Simulation summary

| Compound | Space group | Method | Result |
|---|---|---|---|
| LiNbO₆W | #146 | r2SCAN meta-GGA | hydrostatic piezoelectric coefficient 10.3 pC/N; least principal strain coefficient in a field along the polar axis 0.3 pC/N; largest piezoelectric shear coefficient 202.4 pC/N; largest coupling of a shear thickness vibration 71.9 % |
| AlN₂Sc | #26 | r2SCAN meta-GGA | hydrostatic piezoelectric coefficient 21.5 pC/N; least principal strain coefficient in a field along the polar axis -30.8 pC/N; largest piezoelectric shear coefficient 78.4 pC/N; largest coupling of a shear thickness vibration 50.4 %; sensing figure of a clamped film 20.5 GV/m |
| CuNaS₃Si | #9 | r2SCAN meta-GGA | hydrostatic piezoelectric coefficient 2.4 pC/N; largest piezoelectric shear coefficient 12.4 pC/N; largest coupling of a shear thickness vibration 2.9 %; sensing figure of a clamped film 4.7 GV/m |
| HfGeC6 | P63mc | r2SCAN meta-GGA | hydrostatic piezoelectric coefficient 25.5 pC/N; least principal strain coefficient in a field along the polar axis 0.1 pC/N; largest piezoelectric shear coefficient 9.6 pC/N; largest coupling of a shear thickness vibration 0.8 % |
| 8H-carborundum | - | r2SCAN meta-GGA | hydrostatic piezoelectric coefficient 0.0 pC/N; least principal strain coefficient in a field along the polar axis 0.0 pC/N; largest piezoelectric shear coefficient 0.2 pC/N; largest coupling of a shear thickness vibration 0.0 % |
| beta-cristobalite SiO2 | I-42d | r2SCAN meta-GGA | hydrostatic piezoelectric coefficient 0.0 pC/N; largest piezoelectric shear coefficient 6.4 pC/N; largest coupling of a shear thickness vibration 2.0 % |
| Ba₂MoO₅ | #33 | r2SCAN meta-GGA | hydrostatic piezoelectric coefficient 30.4 pC/N; least principal strain coefficient in a field along the polar axis -15.7 pC/N; largest piezoelectric shear coefficient 34.0 pC/N; largest coupling of a shear thickness vibration 9.8 % |
| LiMgN₄WY | #82 | r2SCAN meta-GGA | hydrostatic piezoelectric coefficient 0.0 pC/N; largest piezoelectric shear coefficient 111.0 pC/N; largest coupling of a shear thickness vibration 28.1 % |
| BaHfK₃Nb₆O₂₁Rb₃ | #1 | r2SCAN meta-GGA | hydrostatic piezoelectric coefficient 24.8 pC/N; largest piezoelectric shear coefficient 269.5 pC/N; largest coupling of a shear thickness vibration 77.9 % |
| potassium iodate (KIO₃) | #161 | r2SCAN meta-GGA | hydrostatic piezoelectric coefficient 47.0 pC/N; largest piezoelectric shear coefficient 65.9 pC/N; largest coupling of a shear thickness vibration 20.3 % |
| Mg₃N₄W | #31 | r2SCAN meta-GGA | hydrostatic piezoelectric coefficient 3.5 pC/N; least principal strain coefficient in a field along the polar axis -5.7 pC/N; largest piezoelectric shear coefficient 15.9 pC/N; largest coupling of a shear thickness vibration 13.1 % |
| KNa₂O₄P | #31 | r2SCAN meta-GGA | hydrostatic piezoelectric coefficient 3.1 pC/N; least principal strain coefficient in a field along the polar axis -7.8 pC/N; largest piezoelectric shear coefficient 55.7 pC/N; largest coupling of a shear thickness vibration 23.5 % |
| Be₂N₃P | #36 | r2SCAN meta-GGA | hydrostatic piezoelectric coefficient 0.1 pC/N; least principal strain coefficient in a field along the polar axis -0.1 pC/N; largest piezoelectric shear coefficient 1.1 pC/N; largest coupling of a shear thickness vibration 0.3 % |
| NaGeSi2As3 | P63 | r2SCAN meta-GGA | hydrostatic piezoelectric coefficient 8.2 pC/N; least principal strain coefficient in a field along the polar axis -2.7 pC/N; largest piezoelectric shear coefficient 12.7 pC/N; largest coupling of a shear thickness vibration 2.9 % |
| Al₂LaN₃ | #36 | r2SCAN meta-GGA | hydrostatic piezoelectric coefficient 3.8 pC/N; least principal strain coefficient in a field along the polar axis -0.6 pC/N; largest piezoelectric shear coefficient 16.1 pC/N; largest coupling of a shear thickness vibration 9.9 % |
| GeO₄Si | #82 | r2SCAN meta-GGA | hydrostatic piezoelectric coefficient 0.0 pC/N; largest piezoelectric shear coefficient 13.4 pC/N; largest coupling of a shear thickness vibration 4.1 % |
| LiO₆TaW | #146 | r2SCAN meta-GGA | hydrostatic piezoelectric coefficient 8.5 pC/N; least principal strain coefficient in a field along the polar axis -0.5 pC/N; largest piezoelectric shear coefficient 112.2 pC/N; largest coupling of a shear thickness vibration 58.6 % |
| Cs₂F₉Ge₃Tl | #1 | r2SCAN meta-GGA | hydrostatic piezoelectric coefficient 9.5 pC/N; largest piezoelectric shear coefficient 19.3 pC/N; largest coupling of a shear thickness vibration 2.5 % |
| AsO₅Ta | #5 | r2SCAN meta-GGA | hydrostatic piezoelectric coefficient 15.9 pC/N; least principal strain coefficient in a field along the polar axis -6.9 pC/N; largest piezoelectric shear coefficient 27.7 pC/N; largest coupling of a shear thickness vibration 18.0 % |
| BaS₄SiZn | #40 | r2SCAN+rVV10 | hydrostatic piezoelectric coefficient 2.8 pC/N; least principal strain coefficient in a field along the polar axis -0.8 pC/N; largest piezoelectric shear coefficient 3.8 pC/N; largest coupling of a shear thickness vibration 0.5 % |
| NaNbO3 | Pmc21 | r2SCAN meta-GGA | hydrostatic piezoelectric coefficient 33.3 pC/N; least principal strain coefficient in a field along the polar axis -8.1 pC/N; largest piezoelectric shear coefficient 155.0 pC/N; largest coupling of a shear thickness vibration 64.4 % |
| B₃NbO₁₃Ti₃ | #146 | r2SCAN meta-GGA | hydrostatic piezoelectric coefficient 6.4 pC/N; least principal strain coefficient in a field along the polar axis 0.5 pC/N; largest piezoelectric shear coefficient 4.0 pC/N; largest coupling of a shear thickness vibration 0.6 % |
| Bi₂O₇Y₂ | #4 | r2SCAN meta-GGA | hydrostatic piezoelectric coefficient 11.4 pC/N; least principal strain coefficient in a field along the polar axis -4.9 pC/N; largest piezoelectric shear coefficient 15.8 pC/N; largest coupling of a shear thickness vibration 5.6 % |
| Mg₂STe | #33 | r2SCAN+rVV10 | hydrostatic piezoelectric coefficient 0.8 pC/N; least principal strain coefficient in a field along the polar axis -5.6 pC/N; largest piezoelectric shear coefficient 15.5 pC/N; largest coupling of a shear thickness vibration 6.7 % |
| HBO2 | C2 | r2SCAN meta-GGA | hydrostatic piezoelectric coefficient 5.5 pC/N; least principal strain coefficient in a field along the polar axis -5.6 pC/N; largest piezoelectric shear coefficient 35.5 pC/N; largest coupling of a shear thickness vibration 28.3 %; sensing figure of a clamped film 25.0 GV/m |
| niobium oxide phosphate (NbO(PO₄)) | #9 | r2SCAN meta-GGA | hydrostatic piezoelectric coefficient 9.2 pC/N; largest piezoelectric shear coefficient 20.4 pC/N; largest coupling of a shear thickness vibration 17.4 % |
| tetragonal perovskite O₃SnTi | - | r2SCAN meta-GGA | hydrostatic piezoelectric coefficient 28.7 pC/N; least principal strain coefficient in a field along the polar axis -1.7 pC/N; largest piezoelectric shear coefficient 174.5 pC/N; largest coupling of a shear thickness vibration 53.5 % |
| AlMg₂N₄Ta | #31 | r2SCAN meta-GGA | hydrostatic piezoelectric coefficient 4.1 pC/N; least principal strain coefficient in a field along the polar axis -6.1 pC/N; largest piezoelectric shear coefficient 16.9 pC/N; largest coupling of a shear thickness vibration 15.4 %; sensing figure of a clamped film 13.6 GV/m |
| Mg2TaN3 | Cmc21 | r2SCAN meta-GGA | hydrostatic piezoelectric coefficient 6.1 pC/N; least principal strain coefficient in a field along the polar axis -11.3 pC/N; largest piezoelectric shear coefficient 28.4 pC/N; largest coupling of a shear thickness vibration 22.1 % |